Relaxed structures from a DFT study of these cases, among others:
- the reaction 1/2 F2(g) → F(surface) on initially bare Al(111), after adsorbing 1.2 F per nm²
- the reaction F(g) → F(surface) on initially bare Al(111), after adsorbing 1.2 F per nm²
- the reaction HF(g) → F(surface) + 1/2 H2(g) on initially bare Al(111), after adsorbing 1.2 F per nm²
- the removal of one surface atom as AlF(g) on initially bare Al(111), after adsorbing 1.2 F per nm²
- the removal of one surface atom as Al(g) on bare Al(111)
- the reaction 1/2 F2(g) → F(surface) on initially bare Al(111), after adsorbing 3.6 F per nm²
- the reaction F(g) → F(surface) on initially bare Al(111), after adsorbing 3.6 F per nm²
- the reaction HF(g) → F(surface) + 1/2 H2(g) on initially bare Al(111), after adsorbing 3.6 F per nm²

They can include metastable forms and reference structures, such as a clean host or a free molecule. Learned potentials proposed many of the starting structures, and made any amorphous part.

The surface at one coverage (Al60F), relaxed in r2SCAN+rVV10 with the first 24 atoms held:
61
Lattice="9.7696 0 0 -4.8848 8.4608 0 0 0 29" pbc="T T F"
Al 3.256 0 2
Al 8.141 0 2
Al 0.814 1.41 2
Al 5.699 1.41 2
Al -1.628 2.82 2
Al 3.256 2.82 2
Al 0.814 4.23 2
Al 5.699 4.23 2
Al -1.628 5.641 2
Al 3.256 5.641 2
Al -4.071 7.051 2
Al 0.814 7.051 2
Al 1.628 0 4.303
Al 6.513 0 4.303
Al -0.814 1.41 4.303
Al 4.071 1.41 4.303
Al 1.628 2.82 4.303
Al 6.513 2.82 4.303
Al -0.814 4.23 4.303
Al 4.071 4.23 4.303
Al -3.256 5.641 4.303
Al 1.628 5.641 4.303
Al -0.814 7.051 4.303
Al 4.071 7.051 4.303
Al 4.883 0 6.615
Al 2.443 1.408 6.615
Al 7.319 1.41 6.629
Al -0.004 2.82 6.619
Al 4.884 2.819 6.613
Al -2.443 4.233 6.617
Al 2.447 4.223 6.629
Al -0.001 5.637 6.619
Al 4.887 5.641 6.617
Al 2.444 7.047 6.619
Al -2.441 7.053 6.628
Al 4.882 8.458 6.619
Al 0.809 1.408 8.929
Al 8.135 2.82 8.935
Al 0.817 4.224 8.937
Al 5.701 4.234 8.925
Al -1.626 5.644 8.933
Al 3.26 5.635 8.935
Al 0.815 7.045 8.929
Al -4.069 7.054 8.933
Al 3.25 8.459 8.937
Al 3.268 0.02 8.961
Al 5.672 1.409 8.963
Al 3.269 2.796 8.964
Al 1.616 0.004 11.261
Al 8.952 1.411 11.282
Al 1.615 2.821 11.264
Al 6.521 2.833 11.26
Al -0.812 4.232 11.29
Al 4.078 4.243 11.26
Al -3.254 5.645 11.275
Al 1.631 5.638 11.283
Al -0.805 7.042 11.261
Al 4.071 7.053 11.29
Al 1.636 8.45 11.265
Al 4.071 1.412 11.698
F 4.072 1.41 13.381

The surface at one coverage (Al60F3), relaxed in r2SCAN+rVV10 with the first 24 atoms held:
63
Lattice="9.7696 0 0 -4.8848 8.4608 0 0 0 29" pbc="T T F"
Al 3.256 0 2
Al 8.141 0 2
Al 0.814 1.41 2
Al 5.699 1.41 2
Al -1.628 2.82 2
Al 3.256 2.82 2
Al 0.814 4.23 2
Al 5.699 4.23 2
Al -1.628 5.641 2
Al 3.256 5.641 2
Al -4.071 7.051 2
Al 0.814 7.051 2
Al 1.628 0 4.303
Al 6.513 0 4.303
Al -0.814 1.41 4.303
Al 4.071 1.41 4.303
Al 1.628 2.82 4.303
Al 6.513 2.82 4.303
Al -0.814 4.23 4.303
Al 4.071 4.23 4.303
Al -3.256 5.641 4.303
Al 1.628 5.641 4.303
Al -0.814 7.051 4.303
Al 4.071 7.051 4.303
Al 9.763 0.004 6.611
Al 2.453 1.399 6.621
Al 7.323 1.418 6.609
Al 0.005 2.829 6.626
Al 4.892 2.82 6.61
Al -2.437 4.233 6.62
Al 2.434 4.226 6.612
Al 0.003 5.626 6.635
Al 4.879 5.644 6.608
Al -2.441 7.041 6.605
Al 2.428 7.057 6.613
Al 0.005 8.456 6.609
Al 8.131 0.017 8.904
Al 0.82 1.422 8.932
Al 5.697 1.414 8.899
Al -1.632 2.825 8.912
Al 3.254 2.811 8.925
Al 5.694 4.232 8.897
Al 3.258 5.644 8.904
Al -4.072 7.057 8.901
Al -1.61 8.436 8.94
Al -1.623 5.658 8.974
Al 0.797 7.04 9.002
Al 0.812 4.244 9.084
Al 6.524 0.035 11.218
Al 4.062 1.373 11.226
Al 8.939 1.384 11.21
Al 6.44 2.783 11.248
Al 4.079 4.229 11.212
Al 6.466 5.646 11.228
Al 4.116 7.085 11.229
Al -3.245 8.456 11.228
Al -0.991 4.183 11.277
Al 1.672 2.781 11.441
Al 1.757 5.743 11.375
F 1.34 5.679 13.213
F 1.439 3.043 13.31
Al 0.222 4.327 13.525
F -0.298 4.362 15.08

The surface at one coverage (Al60F4), relaxed in r2SCAN+rVV10 with the first 24 atoms held:
64
Lattice="9.7696 0 0 -4.8848 8.4608 0 0 0 29" pbc="T T F"
Al 3.256 0 2
Al 8.141 0 2
Al 0.814 1.41 2
Al 5.699 1.41 2
Al -1.628 2.82 2
Al 3.256 2.82 2
Al 0.814 4.23 2
Al 5.699 4.23 2
Al -1.628 5.641 2
Al 3.256 5.641 2
Al -4.071 7.051 2
Al 0.814 7.051 2
Al 1.628 0 4.303
Al 6.513 0 4.303
Al -0.814 1.41 4.303
Al 4.071 1.41 4.303
Al 1.628 2.82 4.303
Al 6.513 2.82 4.303
Al -0.814 4.23 4.303
Al 4.071 4.23 4.303
Al -3.256 5.641 4.303
Al 1.628 5.641 4.303
Al -0.814 7.051 4.303
Al 4.071 7.051 4.303
Al 0.003 0.007 6.613
Al 2.442 1.409 6.613
Al 7.337 1.411 6.603
Al -0.007 2.823 6.623
Al 4.895 2.819 6.616
Al 2.436 4.232 6.593
Al 7.317 4.23 6.614
Al -0.006 5.642 6.605
Al 4.877 5.639 6.628
Al -2.446 7.057 6.605
Al 2.445 7.05 6.606
Al 0.013 8.456 6.629
Al 3.262 0.005 8.915
Al 8.152 0.002 8.904
Al 0.817 1.423 8.912
Al 5.726 1.421 8.931
Al 3.257 2.839 8.908
Al 8.13 2.82 8.924
Al 0.816 4.257 8.928
Al -1.636 5.644 8.921
Al 0.835 7.036 8.938
Al -4.061 7.052 8.927
Al 5.705 4.226 9.008
Al 3.238 5.63 8.962
Al 1.644 0.031 11.236
Al 4.06 1.442 11.209
Al 1.603 2.833 11.212
Al -0.799 4.223 11.2
Al -0.79 7.087 11.221
Al 4.084 7.067 11.195
Al 1.636 8.44 11.231
Al 8.955 1.387 11.251
Al 6.541 2.775 11.411
Al 4.014 4.255 11.364
Al -3.186 5.707 11.42
F 6.431 2.91 13.423
F 4.118 4.29 13.392
F 6.472 5.585 13.424
Al 5.657 4.259 14.151
F 5.634 4.258 15.779

The surface at one coverage (Al60F6), relaxed in r2SCAN+rVV10 with the first 24 atoms held:
66
Lattice="9.7696 0 0 -4.8848 8.4608 0 0 0 29" pbc="T T F"
Al 3.256 0 2
Al 8.141 0 2
Al 0.814 1.41 2
Al 5.699 1.41 2
Al -1.628 2.82 2
Al 3.256 2.82 2
Al 0.814 4.23 2
Al 5.699 4.23 2
Al -1.628 5.641 2
Al 3.256 5.641 2
Al -4.071 7.051 2
Al 0.814 7.051 2
Al 1.628 0 4.303
Al 6.513 0 4.303
Al -0.814 1.41 4.303
Al 4.071 1.41 4.303
Al 1.628 2.82 4.303
Al 6.513 2.82 4.303
Al -0.814 4.23 4.303
Al 4.071 4.23 4.303
Al -3.256 5.641 4.303
Al 1.628 5.641 4.303
Al -0.814 7.051 4.303
Al 4.071 7.051 4.303
Al 0.002 0.001 6.606
Al 2.439 1.416 6.612
Al 7.339 1.403 6.596
Al -0.004 2.823 6.621
Al 4.888 2.83 6.616
Al 2.435 4.228 6.594
Al 7.304 4.231 6.625
Al -0.004 5.641 6.607
Al 4.884 5.642 6.632
Al -2.454 7.062 6.59
Al 2.455 7.051 6.617
Al 0.007 8.456 6.618
Al 3.266 0.007 8.893
Al 0.803 1.397 8.902
Al 5.725 1.434 8.909
Al 8.125 2.815 8.92
Al 3.249 2.853 8.938
Al -1.632 5.665 8.899
Al -4.057 7.04 8.918
Al 0.843 7.03 8.939
Al 3.256 8.458 8.922
Al 0.834 4.243 8.952
Al 3.257 5.635 8.955
Al 5.673 4.247 9.105
Al 4.052 1.43 11.15
Al 6.498 0.049 11.234
Al 1.647 0.06 11.234
Al 1.636 2.843 11.229
Al -0.794 4.216 11.174
Al -0.756 7.115 11.194
Al 4.131 7.141 11.215
Al -0.791 1.429 11.266
Al 6.552 2.817 11.378
Al -3.096 5.74 11.354
F 2.306 4.06 12.46
Al 2.93 5.651 12.945
F 6.124 3.049 13.352
F -3.213 5.675 13.353
F 1.823 6.215 14.036
F 4.145 4.834 14.079
Al 5.82 4.447 14.283
F 6.242 4.354 15.849

The surface at one coverage (Al60F9), relaxed in r2SCAN+rVV10 with the first 24 atoms held:
69
Lattice="9.7696 0 0 -4.8848 8.4608 0 0 0 29" pbc="T T F"
Al 3.256 0 2
Al 8.141 0 2
Al 0.814 1.41 2
Al 5.699 1.41 2
Al -1.628 2.82 2
Al 3.256 2.82 2
Al 0.814 4.23 2
Al 5.699 4.23 2
Al -1.628 5.641 2
Al 3.256 5.641 2
Al -4.071 7.051 2
Al 0.814 7.051 2
Al 1.628 0 4.303
Al 6.513 0 4.303
Al -0.814 1.41 4.303
Al 4.071 1.41 4.303
Al 1.628 2.82 4.303
Al 6.513 2.82 4.303
Al -0.814 4.23 4.303
Al 4.071 4.23 4.303
Al -3.256 5.641 4.303
Al 1.628 5.641 4.303
Al -0.814 7.051 4.303
Al 4.071 7.051 4.303
Al 2.448 1.429 6.597
Al 7.322 1.395 6.613
Al 0.003 2.832 6.598
Al 4.871 2.824 6.623
Al 2.453 4.223 6.625
Al 7.299 4.235 6.604
Al -0.003 5.629 6.585
Al 4.882 5.647 6.619
Al 2.451 7.035 6.607
Al -2.468 7.052 6.594
Al -0.001 8.454 6.595
Al 4.884 8.455 6.584
Al 0.806 1.401 8.858
Al 5.681 1.423 8.933
Al 8.132 2.815 8.878
Al 0.842 4.231 8.905
Al -1.597 5.636 8.859
Al 0.821 7.037 8.875
Al 3.265 8.444 8.912
Al -1.652 8.451 8.86
Al 3.277 2.845 9.035
Al 5.68 4.254 9.022
Al 3.272 5.652 8.997
Al 5.676 7.08 8.989
Al 8.848 1.425 11.138
Al 4.069 1.217 11.181
Al 1.487 2.742 11.18
Al -0.83 4.244 11.193
Al -3.183 5.721 11.183
Al -0.733 6.952 11.161
Al 1.677 8.418 11.2
Al 6.488 2.874 11.319
Al 1.774 5.63 11.324
Al -3.281 8.439 11.35
F 5.383 5.737 12.518
F 2.965 5.135 12.725
F 5.542 3.354 12.885
F 1.551 2.745 13.047
F 4.001 1.248 13.054
F 1.734 0.278 13.175
Al 4.438 4.595 13.611
Al 2.598 1.707 14.025
F 3.521 3.252 14.359
F 4.841 5.384 14.989
F 2.311 1.242 15.562

The surface at one coverage (Al60F12), relaxed in r2SCAN+rVV10 with the first 24 atoms held:
72
Lattice="9.7696 0 0 -4.8848 8.4608 0 0 0 29" pbc="T T F"
Al 3.256 0 2
Al 8.141 0 2
Al 0.814 1.41 2
Al 5.699 1.41 2
Al -1.628 2.82 2
Al 3.256 2.82 2
Al 0.814 4.23 2
Al 5.699 4.23 2
Al -1.628 5.641 2
Al 3.256 5.641 2
Al -4.071 7.051 2
Al 0.814 7.051 2
Al 1.628 0 4.303
Al 6.513 0 4.303
Al -0.814 1.41 4.303
Al 4.071 1.41 4.303
Al 1.628 2.82 4.303
Al 6.513 2.82 4.303
Al -0.814 4.23 4.303
Al 4.071 4.23 4.303
Al -3.256 5.641 4.303
Al 1.628 5.641 4.303
Al -0.814 7.051 4.303
Al 4.071 7.051 4.303
Al 0.013 0 6.619
Al 4.887 0.012 6.607
Al 2.424 1.413 6.611
Al 7.307 1.401 6.592
Al -0.004 2.795 6.619
Al 4.895 2.831 6.627
Al 2.439 4.228 6.568
Al 7.314 4.224 6.617
Al -0.008 5.63 6.581
Al 4.904 5.62 6.616
Al -2.432 7.045 6.582
Al 2.44 7.053 6.601
Al 0.849 4.188 8.848
Al 8.105 0.016 8.913
Al 3.277 2.839 8.898
Al 8.105 2.816 8.918
Al -1.685 5.637 8.895
Al 3.258 5.639 8.856
Al 0.773 7.001 8.859
Al -4.043 7.055 8.935
Al -1.664 8.457 8.875
Al 5.674 1.407 8.982
Al 0.775 1.409 9.091
Al 5.697 4.214 9.132
Al -0.719 4.317 11.04
Al 4.057 7.061 11.102
Al 1.634 8.402 11.142
Al 1.647 5.631 11.175
Al -0.776 7.002 11.173
Al 4.064 1.295 11.275
Al 1.769 2.826 11.269
Al 4.032 4.337 11.328
Al -3.217 8.347 11.366
F 6.954 1.31 12.28
F -1.106 3.135 12.329
F 4.434 1.612 13.134
F 1.39 2.638 13.14
F 4.368 4.09 13.108
F 1.498 0.149 13.195
F 8.926 0.728 13.588
Al 7.808 2.176 13.62
F 6.681 3.61 13.632
Al 0.688 1.426 14.212
Al 5.152 2.841 14.178
F 6.488 1.622 14.701
F -0.646 2.668 14.729
F 4.429 3.162 15.603
F 1.364 1.117 15.663

The surface at one coverage (Al60F18), relaxed in r2SCAN+rVV10 with the first 24 atoms held:
78
Lattice="9.7696 0 0 -4.8848 8.4608 0 0 0 29" pbc="T T F"
Al 3.256 0 2
Al 8.141 0 2
Al 0.814 1.41 2
Al 5.699 1.41 2
Al -1.628 2.82 2
Al 3.256 2.82 2
Al 0.814 4.23 2
Al 5.699 4.23 2
Al -1.628 5.641 2
Al 3.256 5.641 2
Al -4.071 7.051 2
Al 0.814 7.051 2
Al 1.628 0 4.303
Al 6.513 0 4.303
Al -0.814 1.41 4.303
Al 4.071 1.41 4.303
Al 1.628 2.82 4.303
Al 6.513 2.82 4.303
Al -0.814 4.23 4.303
Al 4.071 4.23 4.303
Al -3.256 5.641 4.303
Al 1.628 5.641 4.303
Al -0.814 7.051 4.303
Al 4.071 7.051 4.303
Al 2.432 1.403 6.57
Al 7.319 1.415 6.634
Al -0.003 2.809 6.603
Al 4.884 2.814 6.598
Al 2.445 4.234 6.568
Al 7.316 4.232 6.64
Al -0.008 5.632 6.575
Al 4.873 5.651 6.648
Al -2.446 7.04 6.601
Al 2.442 7.036 6.609
Al 0.002 8.458 6.561
Al 4.876 8.458 6.644
Al 3.27 0.003 8.87
Al -1.57 2.841 8.92
Al 3.242 2.809 8.871
Al 0.827 4.23 8.879
Al 5.636 4.204 8.912
Al 0.79 7.032 8.871
Al -4.005 7.085 8.941
Al 3.187 8.407 8.919
Al 0.867 1.419 8.994
Al 5.659 1.364 8.971
Al -1.586 5.643 8.999
Al 3.218 5.6 9.021
Al 6.561 2.82 11.046
Al 8.918 1.325 11.064
Al 6.442 5.579 11.088
Al 4.181 7.072 11.107
F 3.715 1.074 12.518
F 1.35 8.421 12.528
F 1.696 2.803 12.57
F 3.822 4.148 12.599
F -0.786 4.343 12.574
F 1.484 5.443 12.633
F -0.716 6.976 12.595
Al 7.174 1.396 13.243
Al 0.037 0.02 13.32
Al 7.28 4.287 13.308
Al 4.703 5.601 13.341
Al -0.141 8.411 13.548
Al 2.241 1.308 13.564
Al 2.321 4.134 13.592
Al -0.038 5.618 13.598
F 8.262 0.353 14.235
F 7.715 2.826 14.242
F 5.692 1.268 14.331
F 5.76 4.494 14.273
F 5.226 7.009 14.346
F -1.625 5.435 14.438
F 3.275 5.387 14.467
F 3.301 0.152 14.591
F 2.802 2.696 14.598
F 0.839 4.399 14.606
F 0.501 7.04 14.569

The surface at one coverage (Al60F24), relaxed in r2SCAN+rVV10 with the first 24 atoms held:
84
Lattice="9.7696 0 0 -4.8848 8.4608 0 0 0 29" pbc="T T F"
Al 3.256 0 2
Al 8.141 0 2
Al 0.814 1.41 2
Al 5.699 1.41 2
Al -1.628 2.82 2
Al 3.256 2.82 2
Al 0.814 4.23 2
Al 5.699 4.23 2
Al -1.628 5.641 2
Al 3.256 5.641 2
Al -4.071 7.051 2
Al 0.814 7.051 2
Al 1.628 0 4.303
Al 6.513 0 4.303
Al -0.814 1.41 4.303
Al 4.071 1.41 4.303
Al 1.628 2.82 4.303
Al 6.513 2.82 4.303
Al -0.814 4.23 4.303
Al 4.071 4.23 4.303
Al -3.256 5.641 4.303
Al 1.628 5.641 4.303
Al -0.814 7.051 4.303
Al 4.071 7.051 4.303
Al 0.002 0.028 6.618
Al 4.883 0.007 6.592
Al 2.434 1.411 6.593
Al 7.295 1.42 6.618
Al 0.019 2.824 6.596
Al 4.868 2.801 6.601
Al 2.44 4.238 6.592
Al -2.44 4.258 6.618
Al -0.008 5.642 6.593
Al 4.853 5.651 6.618
Al 2.426 7.032 6.601
Al -2.423 7.054 6.596
Al -1.537 2.811 8.852
Al 3.247 2.789 8.902
Al 0.849 4.222 8.902
Al 5.666 4.151 8.858
Al -3.98 7.042 8.852
Al 0.805 7.019 8.902
Al 3.224 8.381 8.858
Al -1.594 8.453 8.902
Al 0.86 1.383 9.077
Al 5.704 1.361 9.078
Al -1.582 5.613 9.077
Al 3.262 5.591 9.078
Al 8.759 1.346 11.09
Al 6.682 2.972 11.097
Al 6.316 5.577 11.09
Al 4.24 7.202 11.097
F 2.922 1.133 14.346
F 3.246 3.772 14.346
F 0.48 5.363 14.346
F 0.803 8.003 14.346
F 7.819 1.123 14.372
F 0.479 2.181 14.356
F 5.373 2.178 14.351
F -1.65 3.77 14.364
F 5.376 5.353 14.372
F -1.963 6.412 14.356
F 2.931 6.409 14.351
F -4.093 8 14.364
Al 6.286 0.947 15.334
Al 1.402 0.953 15.329
Al -1.04 2.363 15.343
Al 3.844 2.36 15.32
Al -1.04 5.184 15.33
Al 3.844 5.178 15.334
Al -3.483 6.593 15.343
Al 1.401 6.59 15.32
F -0.115 1.139 16.317
F 4.759 1.13 16.301
F 2.323 2.182 16.302
F 7.203 2.178 16.315
F -0.434 3.776 16.312
F 4.444 3.766 16.308
F -2.558 5.369 16.317
F 2.317 5.36 16.301
F -0.119 6.412 16.302
F 4.76 6.409 16.315
F -2.877 8.006 16.312
F 2.002 7.996 16.308
